Calculated properties

crystal & case & functional & remark & one-third of the trace of the ⁵⁹Co hyperfine tensor [MHz] & ⁵⁹Co anisotropic HFCC T (A_∥ = a_iso + 2T) [MHz] \\
\hline
GaAs & Co at the Ga position (Co_Ga), charge -1, spin 3/2, about Td symmetry, nucleus: Co with 4 As at 2.42 Å, part of the defect and with the most spin & r2SCAN on HSE06 geometries & transition-metal guests' couplings missed their lab check; the orbital term is left out, and may be large; in a test radical the isotropic part was over 25% off the all-electron value & -54.0 & 0.00 \\
rutile TiO₂ & Co at the Ti position (Co_Ti), charge -1, spin 2, about D2h symmetry, nucleus: Co with 6 O at 1.97 to 2.01 Å, part of the defect and with the most spin & DD-PBE0 on HSE06 geometries & transition-metal guests' couplings missed their lab check; the ground state is unsure; the orbital term is left out, and may be large & -151 & 45.3 \\
Ge & Co on a lattice site (Co_Ge), at the measured lattice, charge 0, spin 1/2, about C3v symmetry, nucleus: Co with 4 Ge at 2.35 to 2.38 Å, part of the defect and with the most spin & DD-PBE0 on HSE06 geometries & transition-metal guests' couplings missed their lab check; may be spin-contaminated; the orbital term is left out, and may be large & -78.7 & 63.5 \\
3C-SiC & Co at the Si position (Co_Si), 3C polytype, charge 0, spin 1/2, about Cs symmetry, nucleus: Co with 4 C at 1.93 to 1.94 Å, part of the defect and with the most spin & r2SCAN on HSE06 geometries & transition-metal guests' couplings missed their lab check; the orbital term is left out, and may be large; in a test radical the isotropic part was over 25% off the all-electron value & -54.0 & 94.5 \\